DFT results

| Compound | Case | Method | Result |
|---|---|---|---|
| Si0.5Ge0.5(100)-(2×1), with one H on each dimer atom, then modified (added HF: 1.6 per nm²) | recoil ejection of F from the surface, kick along the outward normal to the F atom, which has 1 F-Si bond to the surface and lies 0.23 Å below the highest atom, 1.22 nm² cell at 0 K, one trajectory after a recoil of 7.8 eV | r2SCAN molecular dynamics | rise of the F (at 6.25 fs) 0.54 Å; rise of the F (at 13.4 fs) 1.07 Å; rise of the F (at 20.38 fs) 1.50 Å; rise of the F (at 30.88 fs) 2.04 Å; rise of the F (at 42.88 fs) 2.53 Å; rise of the F (at 56.38 fs) 3.00 Å |
| surface formed when 3.4 F atoms per nm² are added to clean Si(100) with p(2×2) dimer buckling | recoil ejection of F from the surface, outward normal impulse on an outermost fluorine atom bound to 1 surface silicon atom, recoil energy 6.846 eV, one trajectory in a 1.18 nm² simulation cell at 0 K | r2SCAN molecular dynamics | rise of the F (at 6.76 fs) 0.53 Å; rise of the F (at 14.9 fs) 1.06 Å; rise of the F (at 25.24 fs) 1.59 Å; rise of the F (at 36.06 fs) 2.02 Å; rise of the F (at 51.62 fs) 2.54 Å |